Computed values

HISS run on HfZrO4 in Pc, La on Zr's site, net spin 1 μB at charge 0 and 0 μB at charge -1 (remark: the same atoms are lower as another defect; the host also self-traps holes; such values missed their lab check) finished: vertical photoionization energy for hole emission from charge state 0 = 2.91 eV
DD-r2SCAN run on monoclinic HfO2 in P21/c, Ba on Hf's site next to Ta on Hf's site, net spin 1 μB at charge -2 and 2 μB at charge -3 (remark: the spin is unsure; the pair isn't bound at some charges; such values missed their lab check) finished: vertical photoionization energy for electron emission from charge state -3 = 1.39 eV